Computed values

PBEsol on rescaled r²SCAN geometries gives the V_C–H complex in ZrC [Fm3̄m, #225] (H next to 6 Zr, including the vacancy's formation, H taken from H2 gas, removed C referred to the pure element) (remark: not checked against measurements) a solution energy without ZPE correction of -0.16 eV and a dissolution energy with r2SCAN zero-point correction of -0.15 eV.
rev-vdW-DF2 gives a 4-atom Ir cluster on the bare MgO(100) surface (lowest form found, unreacted with the surface) (remark: the same calculation in r2SCAN+rVV10 missed its lab check) an E_b = [n E_adatom/slab − E_cluster/slab − (n − 1) E_slab]/n of 2.43 eV, an energy to remove one atom from the cluster as an isolated adatom of 3.74 eV, an excess energy per atom relative to the bulk metal of 3.10 eV, an average energy per atom needed to remove all atoms of the cluster from the surface to vacuum as free atoms of 4.61 eV and a binding energy relative to separate adsorbed clusters of 2 and 2 atoms (positive if bound) of 4.53 eV.
r²SCAN ΔSCF on r²SCAN+rVV10 geometries gives a surface O atom (bonded to Si, and to Sn of the adsorbate; 0.4 Å below the adsorbate-free surface's top heavy atom) beside reacted Sn(NMe2)4 (turned into C8H25N4Sn (with H from the slab, on O)) on amorphous SiO₂ surface at a coverage of 4.1 OH per nm² (coverage 0.69 per nm²) (remark: its lab check passed, but had no case like this; one small patch, and a learned potential made the glass; the surface is metastable, as it has a lower form; other products may be lower) an O 1s binding energy (referenced to the vacuum level of the adsorbate-free surface, calibrated to one measured line) of 536.38 eV, a ΔE_B(O 1s) relative to the substrate line of -1.83 eV, an O 1s initial-state shift vs. the substrate line of -1.10 eV and a final-state component of the O 1s CLS (referenced to the substrate line) of -0.73 eV.
RPBE gives the oxygen monovacancy in the near-interface region of nitrogen-incorporated SiO₂ on the 4H-SiC polar faces (0.4 Å into the amorphous SiO2 from interface 1, the Si face, (0001), of 4H-SiC against nitrided SiO2, total charge 0, reaction: Si-Si + H2O → Si-OH + H-Si) (remark: one path at one site in one model; may include a change elsewhere in the stack; an end point may not be fully relaxed; not checked against measurements) a forward barrier height of 1.14 eV, a reverse reaction barrier of 1.65 eV and an energy difference between final and initial states, E_f − E_i of -0.51 eV.
rev-vdW-DF2 gives IrO(MeCp) adsorbed on Ir(211) a sum of net atomic Bader charges over the adsorbate of -0.33 e, a ΔWF on adsorption, 1.09 nm² per adsorbate of -1.06 eV and a maximum harmonic vibrational wavenumber of the adsorbate of 3112 1/cm.
HSE06-D3(BJ)//r²SCAN+rVV10 predicts that the reaction O-H* + HfCl4 → O-HfCl3* + HCl at a full inhibitor layer of (dimethylamino)trimethylsilane (bound by SiMe3(NMe2) + H* → SiC3H9* + C2H7N; 3.0 per nm²) on hydroxylated monoclinic ZrO2(-111), with 4.5 bridging OH per nm² (1.33 nm² cell) (remark: not checked against measurements; a higher saddle may lie on the way; from a constrained structure, not a true saddle; the true top may be higher) has an E_TS − E(separated reactants) of 0.51 eV, an activation barrier relative to the adsorbed state of 0.98 eV and a ΔE_TS, inhibited minus uninhibited surface, each at its best site of 3.32 eV.
HSE06-D3(BJ)//r²SCAN+rVV10 gives the reaction O-H* + Ru(EtCp)2 → O-Ru(EtCp)* + EtCpH (Ru(EtCp)2 = bis(ethylcyclopentadienyl)ruthenium) at a full inhibitor layer of butylphosphonic acid (bound by BuPO3H2 + OH* → PC4H10O3* + H2O; 3.3 per nm²), less one molecule per cell, on a-HfO₂ with a surface OH coverage of 6.7 per nm² (1.19 nm² cell) (remark: not checked against measurements; an unconfirmed saddle; one patch of a glass that a learned potential made) an E_TS − E(separated reactants) of 0.85 eV, an activation barrier relative to the adsorbed state of 2.21 eV and a ΔE_TS, inhibited minus uninhibited surface, each at its best site of 0.12 eV.
rev-vdW-DF2 predicts that SiH4 adsorbed on Ni/Si-terminated NiSi(111) precovered with 1.9 acac per nm² (1.54 nm² cell, acac: acetylacetonate) (remark: this method missed its lab check on clean surfaces) has an adsorbate binding energy (negative = attractive) of -0.31 eV.
r2SCAN gives aluminum in place of an titanium atom in amorphous Ti₄₂Si₈N₅₀ (mean over sites) (remark: not checked against measurements; a learned potential made the glass; some hops differ from the host atom's; sites were chosen for an easy hop of the host's atom) an E_b(solute–V_Ti), neighbouring pair, positive for attraction of 0.36 eV.
r²SCAN-D4//ωB97X-D3(BJ) predicts that the ionizing electron–molecule collision e + Mg(NH₂) → NH₂ + Mg⁺ + 2e in the gas phase (remark: not checked against measurements) has an E_th (thermochemical, 0 K) of 9.43 eV.
B2GP-PLYP-D3(BJ)//ωB97X-D3(BJ) gives the gas-phase dissociative electron attachment e⁻ + SiH3(OtBu) → SiH2(OtBu)⁻ + H (remark: not checked against measurements) an E_th (thermochemical, 0 K) of 2.72 eV.
ωB97M(2)//PBE0-D3(BJ) predicts that the gas-phase reaction As(NMe2)3 + NH3 → As(NH2)(NMe2)2 + HNMe2 (remark: not checked against measurements; the barrier from the reactants' complex may be much higher) has a H_TS − ΣH(separated reactants) at 298 K, one step of 134.8 kJ mol⁻¹.
transition-state theory with Eckart tunneling on ωB97M-V//ωB97X-D3(BJ) predicts that the gas-phase reaction Hf(CH3)2Cp2 + SiH(OSiH3)3 → HfH(CH3)Cp2 + Si(CH3)(OSiH3)3 (second reactant: a molecular model of a hydride; surface modeled: silica) (remark: not checked against measurements) has a log10 P_rxn (per collision, T = 100 °C, high-pressure limit) of -17.7, a log10 P_rxn (per collision, T = 200 °C, high-pressure limit) of -15.7, a log10 P_rxn (per collision, T = 300 °C, high-pressure limit) of -14.4 and a log10 P_rxn (per collision, T = 400 °C, high-pressure limit) of -13.4.
r²SCAN-D4//ωB97X-D3(BJ) predicts that the gas-phase dissociation Ir(Me-amd)(C2H4) → Ir(Me-amd) + C2H4 (Me-amd: N,N'-dimethylacetamidinato) (remark: not checked against measurements) has a BDE(0 K) of 2.77 eV.
PBEsol predicts that aluminum-substituted HfO₂ in the polar oIII phase (Pca2_1, 12.5 cat.% dopant aggregated on neighboring cation sites, compensated by V_O on 3.12% of the O sublattice) (stress-free, Hf28Al4O62 cell, single domain, axis 1 the long one and 3 along the polarization as counted from fluorite) (remark: not checked against measurements) has a C44 of 85 GPa, a C55 of 58 GPa and a C66 of 112 GPa.
B2GP-PLYP-D3(BJ)//ωB97X-D3(BJ) predicts that the gas-phase dissociative ionization e⁻ + NEt → H2CN + CH3⁺ + 2 e⁻ (parent molecule: ethylnitrene) (remark: not checked against measurements) has an E_th (thermochemical, 0 K) of 10.69 eV.
r²SCAN + spin-orbit coupling + Boltzmann transport with a constant mean free path gives Ca₅Pd₂ [C2/c, #15] (r2SCAN structure, axes b < c < a) (remark: the same calculation in r2SCAN missed its lab check) a single-band carrier concentration at 295 K from the absolute value of the mean R_H of 1.74 ×10²² cm⁻³ and a Hall mobility at 295 K divided by the mean free path in nm of 1.33 cm2/V·s.
r²SCAN-D4/SMD//B3LYP-D4 with no outer waters and a literature proton hydration energy gives the deprotonation of aqueous [Ti(OH)₄(H₂O)₂] to give [TiO(OH)₃]⁻, 2 H₂O and H⁺ (remark: the same calculation in ωB97M-V/SMD missed its lab check; the method's mean absolute error on like measurements is 4.0 log units) a dissociation constant (pKa, 25 °C) of 4.5.
r²SCAN+rVV10 gives wurtzite AlN:Be (12.5% of cation sites) with compensating N vacancies (4.17% of N sites) (stress-free, one quasi-random Al42Be6N46 cell) a crystal density of 3.104 g/cm3, an effective frequency of polar phonons polarized perpendicular to c of 678 1/cm and an effective polar phonon frequency along c of 608 1/cm.
r²SCAN+rVV10 predicts that the band of the rock of CH3 bonded to C (the 2nd highest in wavenumber of 3 such; 2 modes per cell) at the reacting site after the step N-H* + Hf(NEtMe)4 → N-Hf(NEtMe)3* + HNEtMe on β-Si3N4(0001) with 6.0 NH2 and 6.0 NH per nm² (1.5 nm² cell) (remark: not checked against measurements; the product may have lower forms) has an infrared intensity I_⊥ (per cell, field perpendicular to the surface plane) of 1.5 km/mol.
DD-PBE0 on r²SCAN geometries gives lithium interstitial in amorphous ZrO₂ (charge +1, Fermi level at mid-gap, mean over cells' lowest sites) (remark: not checked against measurements; a learned potential made the glass) a solution energy (atomic Li reference) of -4.48 eV.
r²SCAN on r²SCAN+rVV10 geometries predicts that a free-standing (101) film of 6 cation layers cut from tetragonal (P42/nmc) HfO2 (indexed on a 3.6 × 3.6 × 5.2 Å cell, 1×2 cell, bare, doped with 2 Al for Hf and 1 O vacancy per 89 Å² cell, dopants in the middle layers) (remark: not checked against measurements; the doped film is only metastable) has an energy to dissolve Al from α-alumina, with the displaced host cations forming monoclinic HfO₂ of 0.816 eV per Al and a magnitude of the doping-induced change in the vacuum-level step of 0.20 eV.
RPBE at r²SCAN's lattice gives hydrogen at an interstitial site paired with hafnium on the gallium site in β-Ga₂O₃ (charge 0, at a 6-fold site of Ga, Cs symmetry) a mean bond length d_H–Ga from the defect H to its 2 nearest Ga atoms (80-atom host supercell, 1×1×1 k-mesh) of 1.825 angstrom.
ωB97M-V//ωB97X-D3(BJ) predicts that the dipolar dissociation (DD) channel e⁻ + WOBr → Br⁻ + [WO]⁺ + e⁻ (gas phase) (remark: not checked against measurements) has an E_th (thermochemical, 0 K) of 8.55 eV.